Calculated properties

According to WC, ordered Cd0.75Hg0.25S (#221) has a near-Fermi-level density of states (DOS, window half-width ≈ 0.2 eV) of 0.149 states/eV per atom.

According to r2SCAN-L, Fe2Ir4GaAl (#123) has a near-Fermi-level density of states (DOS, window half-width ≈ 0.2 eV) of 0.667 states/eV per atom, a spin polarisation near the Fermi level of -76.00 % and a largest on-site spin moment of 3.206 μ_B.

According to SCAN+rVV10, Au3VO4 (#121) has a near-Fermi-level density of states (DOS, window half-width ≈ 0.2 eV) of 0.361 states/eV per atom.

According to rMS-RPBEl, AuPb (#11) has a near-Fermi-level density of states (DOS, window half-width ≈ 0.2 eV) of 0.412 states/eV per atom and a ⟨vF⟩ of 9.703 10⁵ m/s.

According to DFT-HSE06, HfZnGa2 (#123) has a near-Fermi-level density of states (DOS, window half-width ≈ 0.2 eV) of 0.225 states/eV per atom and a ⟨vF⟩ of 9.941 10⁵ m/s.

According to DFT-PBEsol, BaAgSi6 (#123) (on the lattice of BaAgGa6) has a near-Fermi-level density of states (DOS, window half-width ≈ 0.2 eV) of 0.440 states/eV per atom.

At the DFT-r2SCAN level, Au3AgSn3 (#8) (+1% biaxial strain in the (100) plane) shows a near-Fermi-level density of states (DOS, window half-width ≈ 0.2 eV) of 0.347 states/eV per atom, a strain energy of 1.107 meV/atom and a mean in-plane stress (negative in compression) of 0.724 GPa.

According to r2SCAN+SOC, HfRh4Ag2Si (#123) (on the lattice of HfRh4Zn2Si) has a near-Fermi-level density of states (DOS, window half-width ≈ 0.2 eV) of 0.512 states/eV per atom.

According to optB88-vdW, Mn3FePt4 (#123) (remark: not the ground state) has a near-Fermi-level density of states (DOS, window half-width ≈ 0.2 eV) of 0.607 states/eV per atom, a spin polarisation near the Fermi level of -45.10 % and a largest on-site spin moment of 3.900 μ_B.

According to DFT-PBEsol, CrPd3Au (C2/c) (spins alternating (001) planes) has a near-Fermi-level density of states (DOS, window half-width ≈ 0.2 eV) of 0.950 states/eV per atom, a largest on-site spin moment of 3.013 μ_B and an energy relative to the FM-initialized state of -145.7 meV per Cr atom.

According to DFT-r2SCAN, Ti6P2O (#12) has a near-Fermi-level density of states (DOS, window half-width ≈ 0.2 eV) of 0.594 states/eV per atom.

According to HISS, 2H-niobium diselenide (-1% uniaxial strain along [11-20]) has a near-Fermi-level density of states (DOS, window half-width ≈ 0.2 eV) of 0.736 states/eV per atom.